Calculated properties

## Ba5Sb3F (I4/mcm), temperature: 300 K
r2SCAN+rVV10 results
50% thermal conductivity accumulation frequency at 100 nm grain size: 36 cm-1
90% thermal conductivity accumulation frequency at 100 nm grain size: 104 cm-1

## Ti3P-type Ta3Si, temperature: 300 K
r2SCAN results
50% thermal conductivity accumulation frequency at 100 nm grain size: 83 cm-1
90% thermal conductivity accumulation frequency at 100 nm grain size: 139 cm-1

## gold oxychloride (R-3), temperature: 600 K
r2SCAN results
50% thermal conductivity accumulation frequency at 100 nm grain size: 32 cm-1
90% thermal conductivity accumulation frequency at 100 nm grain size: 94 cm-1

## Na2Si2O5 (P21/c), at 300 K
r2SCAN results
50% thermal conductivity accumulation frequency at 100 nm grain size: 82 cm-1
90% thermal conductivity accumulation frequency at 100 nm grain size: 494 cm-1

## GaAlSe3 (Cc), temperature: 600 K
r2SCAN+rVV10 results
50% thermal conductivity accumulation frequency at 100 nm grain size: 45 cm-1
90% thermal conductivity accumulation frequency at 100 nm grain size: 97 cm-1

## Fe(TeO3)F (P21/c), at 300 K
r2SCAN+U results
50% thermal conductivity accumulation frequency at 100 nm grain size: 64 cm-1
90% thermal conductivity accumulation frequency at 100 nm grain size: 223 cm-1

## La2MgZrO6 (P21/c), at 300 K
r2SCAN results
50% thermal conductivity accumulation frequency at 100 nm grain size: 64 cm-1
90% thermal conductivity accumulation frequency at 100 nm grain size: 257 cm-1

## calcium oxide (P6_3/mmc), temperature: 300 K
r2SCAN results
50% thermal conductivity accumulation frequency at 100 nm grain size: 180 cm-1
90% thermal conductivity accumulation frequency at 100 nm grain size: 277 cm-1

## AgSe2O5 (C2/c), temperature: 300 K
r2SCAN+rVV10 results
50% thermal conductivity accumulation frequency at 100 nm grain size: 45 cm-1
90% thermal conductivity accumulation frequency at 100 nm grain size: 245 cm-1

## Ca3Al2N4 (C2/c), temperature: 300 K
r2SCAN results
50% thermal conductivity accumulation frequency at 100 nm grain size: 100 cm-1
90% thermal conductivity accumulation frequency at 100 nm grain size: 369 cm-1

## MnPt3O8 (R-3m), temperature: 600 K
r2SCAN+rVV10 results
50% thermal conductivity accumulation frequency at 100 nm grain size: 109 cm-1
90% thermal conductivity accumulation frequency at 100 nm grain size: 224 cm-1

## Ca2BiO2(AsO4) (Cmc2_1), temperature: 600 K
r2SCAN results
50% thermal conductivity accumulation frequency at 100 nm grain size: 49 cm-1
90% thermal conductivity accumulation frequency at 100 nm grain size: 360 cm-1

## La3Ga5ZrO14 (P321), at 300 K
r2SCAN results
50% thermal conductivity accumulation frequency at 100 nm grain size: 64 cm-1
90% thermal conductivity accumulation frequency at 100 nm grain size: 303 cm-1

## CdSc2S4 thiospinel, temperature: 300 K
r2SCAN results
50% thermal conductivity accumulation frequency at 100 nm grain size: 61 cm-1
90% thermal conductivity accumulation frequency at 100 nm grain size: 178 cm-1

## LuSBr (Pmmn), temperature: 600 K
r2SCAN+rVV10 results
50% thermal conductivity accumulation frequency at 100 nm grain size: 54 cm-1
90% thermal conductivity accumulation frequency at 100 nm grain size: 184 cm-1

## lutetium hafnate (C2/m), temperature: 300 K
r2SCAN results
50% thermal conductivity accumulation frequency at 100 nm grain size: 56 cm-1
90% thermal conductivity accumulation frequency at 100 nm grain size: 359 cm-1

## MgCr5Se8 (F-43m), temperature: 300 K
r2SCAN results
50% thermal conductivity accumulation frequency at 100 nm grain size: 50 cm-1
90% thermal conductivity accumulation frequency at 100 nm grain size: 129 cm-1

## InAsS4 (I-4), temperature: 300 K
r2SCAN+rVV10 results
50% thermal conductivity accumulation frequency at 100 nm grain size: 41 cm-1
90% thermal conductivity accumulation frequency at 100 nm grain size: 73 cm-1

## ordered WTe1.5Se0.5 (Pm), temperature: 600 K
r2SCAN+rVV10 results
50% thermal conductivity accumulation frequency at 100 nm grain size: 49 cm-1
90% thermal conductivity accumulation frequency at 100 nm grain size: 98 cm-1

## LaSF (P63/mmc), at 300 K
r2SCAN results
50% thermal conductivity accumulation frequency at 100 nm grain size: 96 cm-1
90% thermal conductivity accumulation frequency at 100 nm grain size: 180 cm-1

## MgZr4O9 (C2/m), temperature: 600 K
r2SCAN results
50% thermal conductivity accumulation frequency at 100 nm grain size: 101 cm-1
90% thermal conductivity accumulation frequency at 100 nm grain size: 245 cm-1

## 6H-perovskite Ba3CoSb2O9, temperature: 600 K
r2SCAN+U results
50% thermal conductivity accumulation frequency at 100 nm grain size: 81 cm-1
90% thermal conductivity accumulation frequency at 100 nm grain size: 421 cm-1

## K3FeO3 (C2/m), at 300 K
r2SCAN+U results
50% thermal conductivity accumulation frequency at 100 nm grain size: 54 cm-1
90% thermal conductivity accumulation frequency at 100 nm grain size: 274 cm-1

## LiTaO3 (P-1), at 300 K
r2SCAN results
50% thermal conductivity accumulation frequency at 100 nm grain size: 69 cm-1
90% thermal conductivity accumulation frequency at 100 nm grain size: 209 cm-1